First-principles data

r²SCAN gives a (110)-oriented surface of Cu3AsS4 [P-43m, #215] (outermost layer CuAsS2, subsurface Cu2S2) a work function of 5.55 eV.